crystal; space group; case; theory; remark; result
(110)-oriented tetragonal intermetallic Fe3Co3Ni surface; I4mm; thickness t = 5.2 Å; PBEsol; -; "density of states within about 0.2 eV of the Fermi energy 1.154 states/eV per atom; spin polarisation of the electronic states near the Fermi level -63.96 %; largest atomic spin magnetic moment 2.916 μB"
(001)-oriented orthorhombic intermetallic Ti2NbCo3 surface; Imma; thickness t = 11.7 Å; r2SCAN; -; density of states within about 0.2 eV of the Fermi energy 0.871 states/eV per atom
(110)-oriented cubic intermetallic ZrAu2Ga surface; Fm-3m; thickness t = 4.6 Å; r2SCAN+rVV10+SOC; -; density of states within about 0.2 eV of the Fermi energy 0.734 states/eV per atom
TiNb2; I4/mmm; -; LDA; -; "density of states within about 0.2 eV of the Fermi energy 1.850 states/eV per atom; average vF 3.067 10⁵ m/s"
(100)-oriented tetragonal intermetallic VMoRu surface; P4/nmm; thickness t = 7.5 Å; PBEsol; -; density of states within about 0.2 eV of the Fermi energy 0.972 states/eV per atom
Ba8Ca; I4/mmm; (100) surface, 12.8 Å film; r2SCAN; -; density of states within about 0.2 eV of the Fermi energy 1.733 states/eV per atom
Y4RuNi3; P4/mmm; (110) surface, 9.5 Å film; r2SCAN+rVV10; -; density of states within about 0.2 eV of the Fermi energy 0.684 states/eV per atom
rhombohedral zirconium titanium oxide (Zr6Ti12O); R-3m; (11-20) slab, thickness t = 9.0 Å; PBEsol; -; density of states within about 0.2 eV of the Fermi energy 1.264 states/eV per atom
(110)-oriented tetragonal intermetallic Fe4GaAl5 surface; P4/mmm; thickness t = 6.2 Å; PBEsol; -; "density of states within about 0.2 eV of the Fermi energy 0.917 states/eV per atom; spin polarisation of the electronic states near the Fermi level -52.54 %; largest atomic spin magnetic moment 2.040 μB"
rhombohedral intermetallic BaCaIrGa; R3m; -; PBEsol; -; "density of states within about 0.2 eV of the Fermi energy 0.725 states/eV per atom; average vF 2.602 10⁵ m/s; Voigt–Reuss–Hill shear modulus 8.28 GPa; Young's modulus (Voigt–Reuss–Hill average) 22.47 GPa; C11 67.55 GPa; C12 47.38 GPa"
RuPd2NiGe2; P42/nmc; (001) surface, 6.4 Å film; r2SCAN; doubtful; density of states within about 0.2 eV of the Fermi energy 1.103 states/eV per atom
rhombohedral titanium indium nitride (Ti2InN); R-3m; (11-20) slab, thickness t = 9.2 Å; LDA; -; density of states within about 0.2 eV of the Fermi energy 0.592 states/eV per atom
tetragonal intermetallic TiMo2Al2; P4/mbm; -; PBEsol; -; "density of states within about 0.2 eV of the Fermi energy 0.380 states/eV per atom; Voigt–Reuss–Hill shear modulus 108.5 GPa; Young's modulus (Voigt–Reuss–Hill average) 270.1 GPa; C11 290.5 GPa; C12 123.1 GPa; C13 113.7 GPa"
hafnium telluride (Hf2Te); -; film with its surfaces parallel to the (100) planes, ≈8 Å thick, Hf → Ti substitution at the outermost Hf sites; HSE06; -; "density of states within about 0.2 eV of the Fermi energy 0.416 states/eV per atom; spin polarisation of the electronic states near the Fermi level -17.04 %; largest atomic spin magnetic moment 1.181 μB"
orthorhombic calcium gold tin nitride (Ca4AuSnN2); Amm2; (110) slab, thickness t = 4.3 Å; r2SCAN+D3(BJ); -; density of states within about 0.2 eV of the Fermi energy 0.449 states/eV per atom
(010)-oriented orthorhombic intermetallic BaPtBi3 surface; Pmn21; thickness t = 19.6 Å; PBEsol; -; density of states within about 0.2 eV of the Fermi energy 0.427 states/eV per atom
tetragonal tantalum ruthenium silicide (TaRu5Si4); P4/mmm; -; HSE06; doubtful; density of states within about 0.2 eV of the Fermi energy 0.303 states/eV per atom
hexagonal intermetallic CaCdPb; P-62m; -; PBEsol; -; density of states within about 0.2 eV of the Fermi energy 0.203 states/eV per atom
intermetallic YScAuAg; -; film with its surfaces parallel to the (110) planes, ≈10 Å thick, Ag → Zn substitution at the outermost Ag sites; LDA; -; density of states within about 0.2 eV of the Fermi energy 1.000 states/eV per atom
Mg4AlSn; P4/mmm; (101) surface, 7.7 Å film; r2SCAN; -; density of states within about 0.2 eV of the Fermi energy 0.229 states/eV per atom
(11-20)-oriented rhombohedral intermetallic Mg2LaZn2Sn2 surface; R-3m; thickness t = 9.4 Å; PBEsol; -; density of states within about 0.2 eV of the Fermi energy 0.419 states/eV per atom
RuNiCu2; R3m; (11-20) surface, 3.9 Å film; PBEsol; -; "density of states within about 0.2 eV of the Fermi energy 1.134 states/eV per atom; spin polarisation of the electronic states near the Fermi level -25.62 %; largest atomic spin magnetic moment 0.444 μB"
NbNi2Si2; I4/mmm; (100) surface, 7.2 Å film; HSE06; -; density of states within about 0.2 eV of the Fermi energy 0.567 states/eV per atom
TaNbC2; P4/nmm; (100) surface, 9.4 Å film; HSE06; -; density of states within about 0.2 eV of the Fermi energy 0.265 states/eV per atom